First-principles data

- NiSi(010) (clean surface, Pnma indexing, b = shortest axis), surface Ni atom (bonded to 4 Si, and to Cl of the adsorbate; 0.2 Å above the adsorbate-free surface's top heavy atom) beside reacted TaCl5 (split into Cl3Ta (on Ni and Si) and 2 × Cl (on Si)), surface coverage 0.89 nm⁻²: PBEsol ΔSCF on r2SCAN+rVV10 geometries (remark: its lab check passed, but had no case like this; the thin slab distorts; the surface is metastable, as it has a lower form; its calibration, in a metal, may not carry over; other products may be lower) Ni 2p3/2 core-level binding energy (CLBE, Fermi-level reference, aligned to one measured peak) 852.86 eV
- clean (110)-oriented NiAl surface, surface Ni atom (bonded to 6 Al and 3 Ni, and to N of the adsorbate; 0.2 Å below the adsorbate-free surface's top heavy atom; one of 2 alike) beside reacted NF3 (split into N (on Al and Ni) and 3 × F (on Al)), surface coverage 1.08 nm⁻²: PBEsol ΔSCF on r2SCAN+rVV10 geometries (remark: its lab check passed, but had no case like this; other products may be lower) Ni 2p3/2 core-level binding energy (CLBE, Fermi-level reference, aligned to one measured peak) 852.63 eV, XPS chemical shift of Ni 2p3/2 from the substrate component -0.24 eV